- InLa4N in Cmcm, orthorhombic: r²SCAN spectral extent of optical hyperbolicity 0.00 eV, average imaginary part of the interband relative permittivity (800–2500 nm) 33
- Ru6MgSc5 in Immm, orthorhombic: r²SCAN spectral extent of optical hyperbolicity 0.00 eV, average imaginary part of the interband relative permittivity (800–2500 nm) 30
- Pd8SbAs2 in C2/m, monoclinic: r²SCAN spectral extent of optical hyperbolicity 0.00 eV, average imaginary part of the interband relative permittivity (800–2500 nm) 38
- Ga2PtPdBa in I-4m2, tetragonal: r²SCAN spectral extent of optical hyperbolicity 0.00 eV, average imaginary part of the interband relative permittivity (800–2500 nm) 30